Compound; Symmetry; System; Theory; Work function [eV]
(100) CaMg2Cu4 surface; #139; thickness t = 9.9 Å; LDA; 4.3
(110) IrCoGa2 surface; #123; thickness t = 8.3 Å; GGA-PBEsol; 5.0